We ran RPBE on rescaled r2SCAN geometries on a self-supporting film (orientation (110), thickness 3.03 nm) of cubic Al3 Sc1 (No. 221) (21 atomic planes, both outermost planes Al, [1-10] transport at 300 K) (remark: not checked against measurements) and found that its G_ball/W is 17.9 G₀/nm, its conductance per unit cross-section in the ballistic limit is 0.451 ×10¹⁵ S/m², its bulk-normalized ballistic conductance per area is 0.804 and its bulk-normalized conductivity (CRTA, same τ as bulk) is 0.575.

When a self-supporting film (orientation (100), thickness 0.47 nm) of cubic Mo (No. 229) (at 300 K, for charge transport in the [001] direction in a slab of 3 atomic planes) is calculated with DFT-r2SCAN (remark: not checked against measurements; magnetic here, unlike the bulk, perhaps spuriously), the width-normalised ballistic conductance for a chemical potential shift of -0.2 eV is 9.07 G₀/nm, the width-normalised ballistic conductance for a chemical potential shift of -0.1 eV is 8.26 G₀/nm, the width-normalised ballistic conductance for a chemical potential shift of +0.1 eV is 7.79 G₀/nm and the width-normalised ballistic conductance for a chemical potential shift of +0.2 eV is 7.73 G₀/nm.

When a self-supporting film (orientation (0001), thickness 1.11 nm) of hexagonal Mo1 P1 (No. 187) (7 atomic layers thick, Mo-terminated top and bottom, top side covered with 5.5 ordered O adatoms per nm², current in the [11-20] direction at 300 K) is calculated with DFT-r2SCAN (remark: not checked against measurements), the G_ball/W is 6.89 G₀/nm, the conductance per unit cross-section in the ballistic limit is 0.480 ×10¹⁵ S/m², the bulk-normalized ballistic conductance per area is 0.800, the bulk-normalized conductivity (CRTA, same τ as bulk) is 0.348 and the ballistic conductance normalised by that of the bare film for the same transport direction is 0.850.

We ran PBEsol + non-self-consistent spin-orbit coupling on rescaled r2SCAN geometries on a self-supporting film (orientation (001), thickness 1.77 nm) of tetragonal As1 Nb1 (No. 109) (12 atomic planes, different top and bottom terminations (top: Nb), ordered array of 8.3 F adatoms per nm² on the upper surface, at 300 K, current flow in the poorer-conducting in-plane ⟨100⟩ direction) (remark: not checked against measurements) and found that its G_ball/W is 4.51 G₀/nm, its conductance per unit cross-section in the ballistic limit is 0.199 ×10¹⁵ S/m², its bulk-normalized ballistic conductance per area is 4.29 and its bulk-normalized conductivity (CRTA, same τ as bulk) is 2.92.